Within DFT-r2SCAN, wurtzite Zn0.67Mg0.33O with Ce on 2.08% of the cation sites and compensating vacancies on 2.08% of the cation sites (stress-free, one quasi-random Zn30Mg16CeO48 cell, single domain) (remark: the same calculation in r2SCAN+rVV10 missed its lab check) is found to have a 33 component of the piezoelectric strain tensor d of 14.1 pm/V, a 31 component of the piezoelectric strain tensor d of -6.2 pm/V, a 15 component of the piezoelectric strain tensor d of -9.1 pm/V and an effective thin-film piezoelectric constant d33,f, clamped in plane, along c of 7.87 pm/V.
3.12 cat.% Si-doped tetragonal HfO2 (P42/nmc) with 1.56% uncompensated O vacancies per O site (0 GPa, Hf31SiO63 quasirandom supercell, single configuration) was studied in DFT (LDA) (remark: not checked against measurements; the cell is held, and may deform if free), where its mean electronic dielectric constant equals 5.36.
the SiH3OC(CH3)(CHC(CH3)(O)) surface species on Ru(10-11) was studied in optB88-vdW//rev-vdW-DF2 (remark: the same calculation in rev-vdW-DF2 missed its lab check on binding energies; a lower, chelated state may have been missed; some starts fell apart, so it may be short-lived), where its ΔG_ads (harmonic approximation, 200 °C, 10 Pa) equals 0.12 eV, its ΔG_ads (harmonic approximation, 300 °C, 10 Pa) equals 0.39 eV and its ΔG_ads (harmonic approximation, 400 °C, 10 Pa) equals 0.66 eV.
carbon at the coincidence-lattice interface of copper (111) with the (0001) face of β-phase Si3N4 (one solute per 0.50 nm² of interface, lattice-matched at 9:1 surface cells with a 0° twist, mismatch strain of -0.3% and -0.3% taken up by Si3N4) was studied in RPBE (remark: not checked against measurements; an idealized interface, with no sites tried inside the Si3N4), where its energy change on moving the solute from an interstitial site in bulk Cu to the most stable segregation site equals -1.00 eV.
A periodically ordered alloy containing 1 Y_Al per 4 Al lattice sites in AlN (P63mc) (wurtzite, charge-neutral Al3YN4 supercell, space group P3m1, Y occupying entire (0001) planes, uniaxial tension along [0001], other stress components relaxed) was studied in HSE06 on r2SCAN geometries (remark: on a coarse k-mesh that may miss the band edges), where its energy gap E_g at the strain where the r2SCAN stress is largest (top of the filled states to bottom of the empty states, vanishing if the solute adds free electrons or holes) equals 2.58 eV.
the dissociation of adsorbed SiH3SiH into adsorbed SiH3 and SiH on the Si-terminated (112) surface of tetragonal WSi2 was studied in harmonic transition-state theory on rev-vdW-DF2 (remark: this method missed its lab check on barriers), where its base-10 logarithm of the forward reaction rate constant in s⁻¹ at 200 °C equals 6.2, its base-10 logarithm of the forward reaction rate constant in s⁻¹ at 300 °C equals 7.4, its base-10 logarithm of the forward reaction rate constant in s⁻¹ at 400 °C equals 8.1 and its log10(k_rev/s⁻¹) at 300 °C, per site at unit coverages equals 4.8.
A Ga atom (bonded to 4 N at 1.95 to 1.97 Å; 3.4 Å from the defect's centre; 6.1 Å into the Al0.25Ga0.75N from the interface at the N face (000-1) of GaN) at interstitial H (charge +1; 4.9 Å into the Al0.25Ga0.75N from the interface at the N face (000-1) of GaN) in a stack of epitaxial Al0.25Ga0.75N on GaN(0001) with no misfit strain relaxation was studied in HSE06 ΔSCF (remark: atoms' shifts narrowly missed their lab check; one small model of the interface; the alloy is an ordered stand-in), where its Ga 2p core-level shift (CLS) referenced to the same atom in the defect-free cell equals 0.38 eV.
the reactant complex of the gas-phase abstraction NbCl5 + CH3 → NbCl4 + CH3Cl (doublet) was studied in PBE0-D3(BJ)//ωB97X-D3(BJ) (remark: not checked against measurements), where its ΔH_298 with respect to the isolated reactants equals -21.7 kJ mol⁻¹.
Within ωB97X-D3(BJ), gaseous CFBrI2 (name: bromofluorodiiodomethane) is found to have a zero-point energy of 0.245 eV, a lowest harmonic frequency of 110 cm⁻¹ and a highest normal-mode frequency (harmonic) of 1088 cm⁻¹.
Within scalar-relativistic PBE0, an isolated pair of neutral Cs and Hf atoms (lowest electronic state found, head-on collision, by centre-of-mass energy) (remark: not checked against measurements) is found to have a closest-approach distance at 300 eV of 1.009 Å, a closest-approach distance at 1000 eV of 0.749 Å and a closest-approach distance at 3000 eV of 0.552 Å.
the TiCl2* + H* reaction yielding TiCl* + HCl* on the Si-terminated (021) face of TiSi2 in the C49 structure (axis convention a < c < b) was studied in harmonic transition-state theory on rev-vdW-DF2 (remark: this method missed its lab check on barriers; only an estimate, as no saddle converged), where its log10(k_f/s⁻¹) at 200 °C, per site at unit coverages equals -1.2, its log10(k_f/s⁻¹) at 300 °C, per site at unit coverages equals 1.5, its log10(k_f/s⁻¹) at 400 °C, per site at unit coverages equals 3.5 and its log10(k_rev/s⁻¹) at 300 °C, per site at unit coverages equals 11.9.
Within ωB97X-D3(BJ), gaseous Ir(hfac)(C2H4)2 (name: bis(ethylene)(hexafluoroacetylacetonato)iridium) is found to have a zero-point energy of 4.886 eV.
wurtzite-type GaN with Sc substituting 50% of the cations in c-axis-oriented columns (Ga24Sc24N48 periodic cell, no epitaxial constraint, relaxed lattice, free of domain walls) was studied in DFT (LDA) (remark: the same calculation in r2SCAN+rVV10 missed its lab check), where its 33 component of the piezoelectric strain tensor d equals 35.6 pm/V, its 31 component of the piezoelectric strain tensor d equals -12.8 pm/V, its 15 component of the piezoelectric strain tensor d equals -2.9 pm/V and its effective thin-film piezoelectric constant d33,f, clamped in plane, along c equals 14.96 pm/V.
A C atom (bonded to 3 H and C; one of 2 alike) of intact adsorbed acetylacetone (enol) on hydroxylated monoclinic HfO2(-111), with 2.3 terminal OH and 2.3 bridging OH per nm² (coverage 0.76 per nm²) was studied in HSE06 ΔSCF on r2SCAN+rVV10 geometries (remark: not checked against measurements; at best metastable, as a reacted form is lower; a bond of the surface opens), where its C 1s CLS (zero at C attached to 3 H and C in gas-phase acacH, with a heavy-atom bond length of 1.49 Å) equals -1.57 eV.
gaseous HfBr(NMe2)2⁻ (singlet, anion of: bromobis(dimethylamido)hafnium) was studied in ωB97X-D3(BJ), where its zero-point energy equals 4.419 eV.
Interstitial Ta in α-Si3N4 (P31c) was studied in DD-RSH-CAM (remark: a lower state may be missing; this method missed its lab check on levels), where its ZPL energy for electron capture by the +2 charge state equals 3.83 eV, its lattice reorganization energy λ (e⁻ capture, initial q = +2) equals 0.58 eV, its mean energy of the phonons coupled to electron capture by a center of charge +2 equals 86 meV, its lower-bound Huang-Rhys factor for capture of an electron by the defect with charge +2 equals 6.7, its configuration-coordinate crossing-point barrier for electron capture by the +2 charge state equals 4.58 eV and its vertical emission energy for radiative electron capture by the +2 state equals 3.25 eV.
the electron-induced dipolar dissociation of gaseous CrO(OH) into CrO⁺ and OH⁻ was studied in PBE0-D3(BJ)//ωB97X-D3(BJ) (remark: not checked against measurements), where its minimum energy thermochemically required for the reaction at 0 K equals 11.04 eV.
Within DFT (LDA), ZrO2 in the tetragonal P42/nmc structure with Al replacing 6.25% of the cations, charge-balanced by vacancies on 1.56% of the O sites (lattice-matched to the polar phase's (111) plane under +3% biaxial strain, own minimum-energy orientation, cation disorder from a single Zr30Al2O63 SQS) (remark: not checked against measurements; the tetragonal cell is distorted, and is tetragonal only on average) is found to have a shortest pseudocubic lattice parameter of 5.066 Å, an intermediate pseudocubic lattice parameter of 5.073 Å and a max(a_pc, b_pc, c_pc) of 5.177 Å.
the gas-phase ion-pair formation e⁻ + GaMe2(vinyl) → GaMe(vinyl)⁺ + CH3⁻ + e⁻ was studied in r2SCAN-D4//ωB97X-D3(BJ) (remark: not checked against measurements), where its minimum energy thermochemically required for the reaction at 0 K equals 9.19 eV.
Within rev-vdW-DF2, AlHMe2 adsorbed on bare W(110) (not dissociated, surface concentration 0.88E14 cm-2) (remark: at best metastable, as a reacted form is lower in r2SCAN+rVV10) is found to have a shortest bond from adsorbate Al to surface W of 2.70 Å.
Within scalar-relativistic PBE0, an isolated pair of neutral Fe and Ba atoms (lowest electronic state found, relative to the separate atoms) (remark: not checked against measurements) is found to have an interaction potential at an internuclear distance of 0.3 Å of 8864.1 eV, an interaction potential at an internuclear distance of 0.35 Å of 5966.2 eV, an interaction potential at an internuclear distance of 0.4 Å of 4181.1 eV, an interaction potential at an internuclear distance of 0.45 Å of 2973.5 eV, an interaction potential at an internuclear distance of 0.5 Å of 2118.9 eV and an interaction potential at an internuclear distance of 0.6 Å of 1142.9 eV.
Within a collision-limit estimate on PBE0-D3(BJ) with Lindemann falloff, the gas-phase reaction Ni(dmap)2 → Ni(dmap) + dmap (dmap: 1-dimethylamino-2-propoxide) (remark: not checked against measurements; a ground state's spin is unsure) is found to have a log₁₀ k_ub (s⁻¹), upper bound at T = 300 °C and p(N2) = 100 Pa of -14.9.
Within harmonic transition-state theory on optB88-vdW//rev-vdW-DF2, breakdown of AlH(CH3)2 already adsorbed on Al/Rh-terminated RhAl(110) into AlH(CH3)* and CH3* (remark: the same calculation in rev-vdW-DF2 missed its lab check on barriers; only an estimate, as no saddle converged) is found to have a log10 of the reaction probability per gas-surface collision at 300 °C of 0.0.
Within r2SCAN+rVV10, the removal of one surface atom as SiI4(g) on (2×1) Si(100) with H on every dimer atom, one each, after 5.1 nm⁻² of the H is displaced by I (1.18 nm^2 surface supercell) (remark: not checked against measurements; an upper bound) is found to have an energy cost of removal at the easiest site found, with any ligands abstracted from the surface of 6.99 eV.